HSE06+D3 gives ZrSn₂S₄Se₂ (Cm) an a-axis length of 13.88 Å, a cell length b of 3.703 Å, a c lattice constant of 9.055 Å, a volumetric mass density of 4.583 g/cm3, an avg. NN distance rNN of 2.568 Å and a β angle of the conventional unit cell of 106.8 degrees.
r2SCAN predicts that MoNi7 (P-6m2) (+0.5% biaxial strain in the (0001) plane) has an a-axis length of 5.026 Å, a c lattice constant of 4.051 Å, a volumetric mass density of 9.498 g/cm3, an avg. NN distance rNN of 2.483 Å, a minimum first-shell distance around Mo of 2.505 Å and a distance from Mo to its farthest first-shell neighbor of 2.513 Å.
rev-vdW-DF2 gives GeFBr (C2/m) an a-axis length of 10.45 Å, a cell length b of 3.856 Å, a c lattice constant of 7.254 Å, a volumetric mass density of 3.991 g/cm3, an avg. NN distance rNN of 2.177 Å and a β angle of the conventional unit cell of 102.5 degrees.
r2SCAN gives PbSiGe₆ (I4̄) (biaxially strained by -1.5% in the (110) plane) an a-axis length of 5.774 Å, a c lattice constant of 11.41 Å, a volumetric mass density of 5.859 g/cm3, an avg. NN distance rNN of 2.451 Å, a minimum first-shell distance around Ge of 2.406 Å and a distance from Ge to its farthest first-shell neighbor of 2.662 Å.
r2SCAN gives Mo₄Ru₆CoNi (Cm) (under uniaxial strain of +1.5% in the [001] direction) an a-axis length of 26.07 Å, a cell length b of 2.703 Å, a c lattice constant of 4.781 Å, a volumetric mass density of 11.11 g/cm3, an avg. NN distance rNN of 2.614 Å and a minimum first-shell distance around Ru of 2.538 Å.
PBEsol gives LaNi₂S₄ (I4₁/a) (spins antiparallel between neighbouring (001) planes) an a-axis length of 6.718 Å, a c lattice constant of 11.47 Å, a volumetric mass density of 4.934 g/cm3 and an avg. NN distance rNN of 2.274 Å.
r2SCAN gives HfTi₂Ga₄ (Immm) (under 16 GPa) an a-axis length of 3.038 Å, a cell length b of 3.988 Å, a c lattice constant of 17.08 Å, a volumetric mass density of 8.878 g/cm3, an avg. NN distance rNN of 2.505 Å and a minimum first-shell distance around Hf of 2.780 Å.
r2SCAN gives Mg2ScWO6 (R3) (R3 order with 75% unlike pairs) an a-axis length of 5.201 Å, a c lattice constant of 13.94 Å, a volumetric mass density of 5.697 g/cm3 and an avg. NN distance rNN of 1.997 Å.
PBEsol predicts that Co₄Ni₃Ga (I4/mmm) (biaxially strained by +0.5% in the (001) plane) has an a-axis length of 3.472 Å, a c lattice constant of 14.22 Å, a volumetric mass density of 9.327 g/cm3, an avg. NN distance rNN of 2.439 Å, a minimum first-shell distance around Co of 2.434 Å and a distance from Co to its farthest first-shell neighbor of 2.524 Å.
PBEsol gives Mg₃MnO₄ (Pmmm) (biaxially strained by -0.8% in the (010) plane) an a-axis length of 2.976 Å, a cell length b of 4.286 Å, a c lattice constant of 6.003 Å, a volumetric mass density of 4.161 g/cm3, an avg. NN distance rNN of 2.096 Å and a minimum first-shell distance around Mn of 2.143 Å.
r2SCAN gives In₄Al₂N₃As₃ (P3m1) (under 1.5 GPa) an a-axis length of 3.765 Å, a c lattice constant of 18.89 Å, a volumetric mass density of 5.585 g/cm3, an avg. NN distance rNN of 2.208 Å, a minimum first-shell distance around N of 1.838 Å and a distance from N to its farthest first-shell neighbor of 2.252 Å.
HSE06+D3 predicts that TiSnPtS6 (R3) (+2% biaxial strain in the (0001) plane) has an a-axis length of 6.216 Å, a c lattice constant of 17.32 Å, a volumetric mass density of 4.761 g/cm3, an avg. NN distance rNN of 2.413 Å, a minimum first-shell distance around Sn of 2.555 Å and a distance from Sn to its farthest first-shell neighbor of 2.564 Å.
HSE06 predicts that CaSbO₃ (R3̄) has an a-axis length of 5.803 Å, a c lattice constant of 14.01 Å, a volumetric mass density of 5.116 g/cm3, an avg. NN distance rNN of 2.090 Å, a minimum first-shell distance around Ca of 2.321 Å and a distance from Ca to its farthest first-shell neighbor of 2.575 Å.
r2SCAN predicts that Ti5Pt (Cmmm) (+3% uniaxial strain along [010]) has an a-axis length of 4.364 Å, a cell length b of 14.18 Å, a c lattice constant of 3.227 Å, a volumetric mass density of 7.226 g/cm3, an avg. NN distance rNN of 2.726 Å and a minimum first-shell distance around Ti of 2.713 Å.
HSE06 predicts that BeCd₄S₅ (I4̄) (biaxially strained by +1.5% in the (001) plane) has an a-axis length of 9.069 Å, a c lattice constant of 5.582 Å, a volumetric mass density of 4.477 g/cm3, an avg. NN distance rNN of 2.342 Å, a minimum first-shell distance around Be of 2.145 Å and a distance from Be to its farthest first-shell neighbor of 2.145 Å.
PBEsol predicts that Pu₂SOF₂ (P4̄m2) (P4̄m2 site ordering, fraction of unlike pairs = 100%) has an a-axis length of 4.118 Å, a c lattice constant of 5.890 Å, a volumetric mass density of 9.547 g/cm3 and an avg. NN distance rNN of 2.500 Å.